compound & symmetry & functional & remark & E$_{mix}$ (ref. ScCu$_{4}$Sn and ScAu$_{4}$Sn, both F-43m) [meV per atom] \\
\hline
Au$_{2}$Cu$_{2}$ScSn & #44 & GAM & doubtful: the cell and its end members may not have kept one structure & -10.20 \\